Calculations on the reaction [C5H4N]* + Mo(cht)(CO)3 → [C5H4N]Mo(cht)(CO)2* + CO (Mo(cht)(CO)3 = tricarbonyl(cycloheptatriene)molybdenum) at a full inhibitor layer of pyridine (bound by pyridine → C5H4N* + ½ H2; 4.5 per nm²) on pristine (100) surface of TiN (1.78 nm² cell) with optB88-vdW//r²SCAN+rVV10 (remark: not checked against measurements; from a constrained structure, not a true saddle) yield a transition-state energy referenced to the reactants at infinite separation of 5.05 eV.

Calculations on the reaction Ru(tmm)(CO)3 → Ru(tmm)(CO)2* + CO* (Ru(tmm)(CO)3 = tricarbonyl(trimethylenemethane)ruthenium) at a full inhibitor layer of diethyl sulfide (bound by Et2S → C2H5S* + C2H5*; 2.5 per nm²) on clean Ru(0001) (1.57 nm² cell) with r²SCAN+rVV10 (remark: the inhibitors move aside, over an unknown barrier) yield a Bader partial charge on the reacting C atom in the transition-state structure of 0.57 e.

Calculations on the reaction [C6H6N]* + Ru(EtCp)2 → EtCp* + [C6H6N]Ru(EtCp) (Ru(EtCp)2 = bis(ethylcyclopentadienyl)ruthenium) at a full inhibitor layer of aniline (bound by aniline + OH* → C6H6N* + H2O; 4.6 per nm²), less one molecule per cell, on surface-hydroxylated (-111)-oriented monoclinic HfO2 carrying 2.3 terminally bound and 2.3 bridged OH per nm² (1.31 nm² cell, gas at 10 Pa) with transition-state theory on ωB97M-V//r²SCAN+rVV10 (remark: not checked against measurements; from a constrained structure, not a true saddle; with estimated vibrations) yield a log10 of the rate constant from the adsorbed state in s⁻¹ at 250 °C of -49.3.

Calculations on tetrakis(dimethylamido)hafnium adsorbed on a full inhibitor layer of aniline (bound by aniline → C6H6N* + ½ H2; 3.5 per nm²), less one molecule per cell, on (110) face of tungsten with a half monolayer of atomic oxygen adsorbed in threefold hollow positions (2×1 periodicity) (1.70 nm² cell, gas at 10 Pa) with transition-state theory on rev-vdW-DF2//r²SCAN+rVV10 (remark: not checked against measurements; with estimated vibrations) yield a log10 θ_mol,eq (fractional, non-reactive) at 250 °C of -7.5.